rhombohedral As$_3$Ba$_2$Cu$_3$Sr in R32 / DFT-r2SCAN / polycrystalline shear wave velocity: 2.546 km/s / elastic Debye temperature θ$_D$: 290.2 K